First-principles data

Calculations on PtPdFeMg (Pmm2, #25) with TM yield a computed VBM–CBM gap of 0.00 eV. Calculations on W3Ta2NbAl2 (Pm) with r2SCAN yield a formation enthalpy of -0.15 eV per atom. With HSE06, we obtain for SnTi$_{4}$SiN$_{2}$ (P$\bar{6}$m2, #187) a formation enthalpy of -1.19 eV per atom. Calculations on Y3Cu4As4 (Immm) with r2SCAN yield a formation enthalpy of -0.85 eV per atom.